Simulation summary

Within optB88-vdW//r²SCAN+rVV10, the reaction O-[C3H9Si]* + Zr(NMe2)4 → O-Zr(NMe2)3* + [C3H9Si]NMe2 (Zr(NMe2)4 = tetrakis(dimethylamido)zirconium) at a full inhibitor layer of (dimethylamino)trimethylsilane (bound by SiMe3(NMe2) + H* → SiC3H9* + C2H7N; 2.8 per nm²) on amorphous SiO2 with 4.1 OH per nm² (1.45 nm² cell) (remark: not checked against measurements; one patch of a glass that a learned potential made; the slab has a lower form) is found to have an E_TS relative to the separated reactants of 1.21 eV, a barrier height measured from the adsorbed state of 2.22 eV, a ΔE_r for forming the adsorbed products from the non-interacting reactants of -0.08 eV and a reaction energy including product desorption, relative to the separated reactants of -0.68 eV. wurtzite AlN with La on 33.3% of the cation sites ((0001) film at -2% biaxial strain, one quasi-random Al32La16N48 cell) was studied in r²SCAN+rVV10, where its volumetric mass density equals 4.989 g/cm3, its effective polar phonon frequency perpendicular to c equals 417 cm^-1 and its effective polar phonon frequency parallel to c equals 395 cm^-1. Within r²SCAN ΔSCF, the amorphous phase of In-Ga-Zn-O with 10:1:1 cation stoichiometry (defect-free, quenched sample 4) (remark: such values missed their lab check; a learned potential made the glass) is found to have an avg. O 1s − In 3d BE separation shift (sample minus In2O3 crystal) of -0.16 eV, a change in the site-averaged binding-energy spacing ΔE_B(O 1s − Ga 2p) on going from crystalline β-Ga2O3 to the sample of -0.40 eV and an avg. O 1s − Zn 2p BE separation shift (sample minus ZnO crystal) of -0.61 eV. The reaction La-O + HF → La-F + H-O of one molecule with one La-O bond in amorphous LaAlO3 (at one 2.22 Å bond picked for a low product, with the attacked La bonded to 6 O, and the leaving O to 3 La at angles of 118° and 127° to the bond) was studied in PBE0-D3(BJ) on r²SCAN+rVV10 geometries (remark: a learned potential made the glass; the molecule falls apart with no barrier; the attacked bond doesn't fully break), where its calculated supercell band gap at Γ in the product state equals 6.15 eV. Within rev-vdW-DF2//r²SCAN+rVV10, the reaction Sn* + F* + HI(g) → SnI* + HF(g) at a top Sn atom (originally bonded to 6 F) on SnF4(001) facet (1.65 nm² cell) (remark: not checked against measurements) is found to have a ligand uptake energy (negative = exothermic) of -0.69 eV. Within ωB97M-V/C-PCM//B3LYP-D4, the aqueous-phase scission of the Si-C linkage by OH⁻ in the SiF3-CH3 cluster representing an organosilicate low-κ dielectric (1 further explicit water, etchant at 1 mol/L, associative path) (remark: this method missed its lab check; with so few waters the separated reactants lie too high, so the etchant seems too reactive) is found to have a Gibbs free energy of the reactant complex relative to the separated reactants at 25 °C of 30.7 kJ/mol, a ΔG at 25 °C from the separated reactants to the first transition state (Si–O bond formation with hydrogen transfer) of 30.6 kJ/mol, a free energy of the adduct intermediate relative to the isolated reactants at 25 °C of -94.3 kJ/mol, a Gibbs energy of the second transition state relative to the separated reactants (Si-O forms, Si-C breaks and H transfer, 25 °C) of 52.6 kJ/mol and a ΔG of the product complex vs. separated reactants (25 °C) of -198.5 kJ/mol. Within r²SCAN, Ba3Ge5 in Cmcm (r2SCAN structure, axes b < a < c) is found to have a ⟨v_F⟩ of 3.63 ×10⁵ m/s. polar orthorhombic Hf0.5Zr0.5O2 (space group Pca2_1) with 12.5% of the cations replaced by Ga and 12.5% by Nb (stress-free, one quasi-random Hf12Zr12Ga4Nb4O64 cell, single domain, axis 1 the long one and 3 along the polarization as counted from fluorite) was studied in LDA (remark: not checked against measurements; functionals disagree widely), where its d33,f of a substrate-clamped film along the c axis equals -5.01 pm/V. Within ωB97M-V/SMD//B3LYP-D4, Si–O bond cleavage in SiF3-OSiH3 (a cluster model of SiO2) by OH⁻ in aqueous solution (3 further explicit waters, etchant at 1 mol/L, associative path) (remark: this method missed its lab check) is found to have an electronic energy ΔE of transition state 4 (Si–O bond rupture) referenced to the free reactants of -114.5 kJ/mol and an electronic energy ΔE of the product complex referenced to the free reactants of -146.1 kJ/mol. The Sb-C pair (Sb_Si–C_i) in Si-I (charge 0, spin 1/2, about Cs symmetry, nucleus: Si with 1 C at 1.80 Å and 3 Si at 2.33 to 2.41 Å, 3.08 Å from the atom with the most spin) was studied in r²SCAN on HSE06 geometries, where its spin-up minus spin-down electron count in the atom's Voronoi cell equals 0.017 electrons. Within HISS, one F atom replacing one O atom in amorphous In-Zn oxide (In:Zn atomic ratio 2:1) (at an O site originally bonded to In at 2.04 Å, In at 2.05 Å, In at 2.11 Å) (remark: a learned potential made the glass; not checked against measurements; one site in one model; the ion has left its site, so it's more like an interstitial near a neutral vacancy) is found to have a (+1/-1) charge transition level below the CBM of -0.81 eV. Within LDA on rescaled PBEsol geometries, a kink in the close-packed A ledge with a square microfacet on the (111) surface plane of Cu in Fm-3m (unreconstructed, from the vicinal (9 7 13) surface with kinks 6.3 Å apart and terraces 8.5 Å wide) (remark: the same calculation in r2SCAN+rVV10 missed its lab check) is found to have an E_kink of 158 meV, an inverse linear density of thermal kinks estimated at 25 °C with no kink–kink interaction of 60 nm, an inverse linear density of thermal kinks estimated at 200 °C with no kink–kink interaction of 6.4 nm and an inverse linear density of thermal kinks estimated at 400 °C with no kink–kink interaction of 2.2 nm. The reaction N-H* + HBpin → N-B(pin)* + H2 (HBpin = pinacolborane) on a-Si3N4 surface bearing 4.3 NH2 groups and 4.3 NH groups per nm² (1.16 nm² cell) was studied in ωB97M-V//r²SCAN+rVV10 (remark: r2SCAN+rVV10 missed its lab check on barriers; its edge-sharing tetrahedra may be unusually reactive; one patch of a glass that a learned potential made; the slab has a lower form), where its barrier height measured from the adsorbed state equals 1.24 eV and its E_TS relative to the separated reactants equals 0.25 eV. Fe3Al2Si4 in Cmcm (r2SCAN structure, axes a < c < b) was studied in LAK, where its G/A (ballistic) across (001) equals 0.0766 ×10¹⁵ S/m², its G/A (ballistic) across (100) equals 0.533 ×10¹⁵ S/m², its G/A (ballistic) across (010) equals 0.0804 ×10¹⁵ S/m², its G/A (ballistic) across (110) equals 0.512 ×10¹⁵ S/m², its G/A (ballistic) across (101) equals 0.502 ×10¹⁵ S/m² and its G/A (ballistic) across (011) equals 0.0798 ×10¹⁵ S/m². Within rev-vdW-DF2, As in place of one Ta atom 0.8 Å below the Si-terminated TaSi2(10-12) surface (As relaxes off the site) (remark: this method missed its lab check on pure metals; reference state: metastable, as a structure with a displaced host atom lies lower) is found to have a segregation energy ΔE_seg referenced to a like site 4.2 Å beneath the surface (negative values favour this site) of -2.65 eV. An O atom (neighbours Ga at 1.84 Å (which has 4 O), Ga at 1.89 Å (5 O), Ga at 2.03 Å (5 O); H at 1.88 Å; 1.88 Å from the defect) at interstitial H (charge 0; as H on metal; nearest metals Ga at 2.0 Å, Ga at 2.4 Å, Ga at 2.9 Å, Ga at 3.0 Å and Ga at 3.0 Å) in amorphous oxide of Ga and Zn in the atomic ratio 5:1 was studied in HSE06 on r²SCAN geometries (remark: a learned potential made the glass; this form is never the stable one in HSE06), where its s-projected atomic spin population (PAW sphere) equals 0.009 electrons and its p-projected spin density integrated over the atomic PAW sphere equals 0.107 electrons. Ti(cyclo[CCHCHCHCHCH]) adsorbed on Al-terminated Al3Ti(110) was studied in r²SCAN+rVV10//rev-vdW-DF2 (remark: the same calculation in rev-vdW-DF2 missed its lab check; may include the slab's own magnetism), where its E_form (ref. Ti(s), CH4(g), H2(g)) equals 6.36 eV. A Cl atom (bonded to 3 Ru of the surface) of reacted HCl (split into Cl (on Ru) and H (on Ru)) on Ru(0001), with a quarter layer of O in hcp hollows (2×2) (coverage 0.99 per nm²) was studied in r²SCAN on r²SCAN+rVV10 geometries (remark: other products may be lower), where its ground-state QTAIM charge of Cl equals -0.41 e, its atoms-in-molecules (AIM) charge on Cl with the core vacancy present and its charge counted equals 0.00 e and its Bader electrons gained by the adsorbate upon core-hole creation (overestimates the charge transfer) equals 0.58. *MoF5 → *MoF4 + *F over Mo(110) was studied in rev-vdW-DF2 (remark: this method missed its lab check; it probably has a faster way to split), where its reaction barrier measured from the adsorbed reactant equals 0.09 eV and its transition-state energy referenced to the vapor-phase reactant equals -3.91 eV. O-substituted GaN (P63mc, N-site dopant fraction 6.25%, dopant concentration 2.7×10²¹ cm⁻³) (periodic array of neutral dopants, at the undoped r2SCAN lattice, no spin-orbit coupling) was studied in LAK on r²SCAN geometries (remark: not checked against measurements; the Fermi level is uncertain), where its E_F − E_C equals 1.797 eV. polar orthorhombic (Pca21) Hf0.5Zr0.5O2 with Sc on 6.25% of the cation sites and compensating vacancies on 1.56% of the O sites (stress-free, one quasi-random Hf15Zr15Sc2O63 cell) was studied in HSE06, where its one third of the trace of the static dielectric tensor at fixed strain equals 22.4, its ε_aa(0) at fixed strain, a being the long axis equals 19.5, its clamped static relative permittivity along b equals 23.7 and its static dielectric tensor component ε_33 at fixed strain, with 3 along the polar axis c equals 24.2. the reaction CpH* → (Cp)* + H* on Al/Ni-terminated NiAl(110) precovered with 6.4 Al(CH3) per nm² (0.94 nm² cell) was studied in RPBE//rev-vdW-DF2 (remark: the layer rearranges into a higher form than its reference, and a lower one may exist), where its activation barrier for the back reaction starting from separately adsorbed products equals 2.74 eV and its transition-state energy referenced to the vapor-phase reactant equals 4.21 eV. the tetragonal (P42/nmc) phase of HfO2 doped with In on 6.25% of cation sites, with 1.56% of the O sites vacant for charge compensation (clamped to the polar phase's (001) plane at -2% biaxial strain, in its own lowest orientation, one quasi-random Hf30In2O63 cell) was studied in r²SCAN (remark: the same calculation in r2SCAN+rVV10 missed its lab check; the tetragonal cell is distorted, and is tetragonal only on average), where its one third of the trace of the static dielectric tensor at fixed strain equals 26.7, its static permittivity normal to the film at fixed strain, with its fourfold axis in the film's plane equals 30.9, its minimum principal value of the static relative permittivity tensor at fixed strain equals 19.4, its intermediate principal clamped static permittivity ε^S equals 29.5 and its highest principal static relative permittivity at constant strain equals 31.1. A surface Co atom (bonded to 9 Co, and to O of the adsorbate; 0.1 Å above the adsorbate-free surface's top heavy atom; one of 2 alike) beside intact adsorbed acetylacetone (enol) on clean (0001) surface of cobalt (coverage 1.19 per nm²) was studied in PBEsol ΔSCF on r²SCAN+rVV10 geometries (remark: its lab check passed, but had no case like this; its calibration, in a metal, may not carry over; about the mean of a spin-split line), where its Co 2p3/2 XPS peak position on a Fermi-referenced binding-energy scale calibrated with one measured line equals 778.14 eV. H-covered Al(100) at a coverage of 0.8 H atoms/nm², starting from the clean surface (1.27 nm² cell) was studied in r²SCAN+rVV10, where its mean net atomic charge (Bader) before modification, surface Al that gains 1 added H neighbors equals 0.00 e, its average Bader charge on surface Al atoms with 1 added H, after surface modification equals 0.47 e, its average initial length of the Al–Al back bonds left unbroken by the modification, for surface Al atoms that bond to 1 added H equals 2.839 Å and its average backbond length to Al after the modification for surface Al bound to 1 of the added H (intact backbonds only) equals 2.848 Å. an excess Mo atom in non-crystalline Ru50Ti50 (relaxed from the largest voids, mean over sites) was studied in r²SCAN (remark: this method missed its lab check; a learned potential made the glass; single hops understate the barrier to diffusion), where its min E_m (single hop) equals 1.20 eV. an isolated system of one neutral molybdenum atom and one neutral osmium atom (lowest electronic state found, head-on collision, by centre-of-mass energy) was studied in scalar-relativistic PBE0 (remark: not checked against measurements), where its closest-approach distance at 300 eV equals 0.945 Å, its closest-approach distance at 1000 eV equals 0.718 Å and its closest-approach distance at 3000 eV equals 0.527 Å. Within r²SCAN+rVV10//rev-vdW-DF2, a (11-21) slab of NbSi2 in P6_422 (outer planes as cut: NbSi2/Si/NbSi/Si at depths of 0.0/0.3/0.4/1.8 Å) (remark: not checked against measurements) is found to have a vacuum work function of 4.36 eV. Experiment gives NbSi2 (P6222) a work function of 4.18 eV (298 K). the reaction Mo((CH3)3CN)* → Mo(CH3C(CH2)(CH3)N)* + H* on Si-terminated hexagonal MoSi2(10-11) was studied in optB88-vdW//rev-vdW-DF2 (remark: this method puts whole depositions too far uphill), where its reaction energy relative to isolated adsorbed species, without coadsorbate interactions equals -0.03 eV. Within transition-state theory on r²SCAN+rVV10, HfCl4 adsorbed on a full inhibitor layer of butanethiol (bound by BuSH + OH* → C4H9S* + H2O; 3.3 per nm²) on amorphous HfO2 with 6.7 OH/nm² (1.19 nm² cell) (remark: not checked against measurements; one patch of a glass that a learned potential made; with estimated vibrations) is found to have an Arrhenius E_des for intact molecular desorption at 250 °C of 1.48 eV, a log₁₀ of the Arrhenius prefactor for desorption of the intact molecule, in s⁻¹, at 250 °C of 18.2, a lg(k_des/s⁻¹), molecular desorption, T = 150 °C of 0.5, a lg(k_des/s⁻¹), molecular desorption, T = 250 °C of 3.9 and a lg(k_des/s⁻¹), molecular desorption, T = 350 °C of 6.2. Within r²SCAN, an O atom (bonded to 2 Ga and 2 Zn; to 2 Ga and 1 Zn without the defect; 3.58 Å from the defect) at an O vacancy (charge +2; the missing O was bonded to 1 Ga and 3 Zn; nearest metals Zn at 2.2 Å, Zn at 2.4 Å, Ga at 2.4 Å, Zn at 2.6 Å and Ga at 3.1 Å) in amorphous phase of In-Ga-Zn-O with 1:1:4 cation stoichiometry (remark: such values missed their lab check; a learned potential made the glass) is found to have a ¹⁷O quadrupolar coupling constant C_Q of 4.01 MHz and a η (EFG) of 0.63. Within ωB97M-V//ωB97X-D3(BJ), the gas-phase dissociation SnMe3(SiCl3)⁻ → SnMe2(SiCl3) + CH3⁻ (remark: not checked against measurements) is found to have an energy change on dissociation at 0 K of 3.41 eV.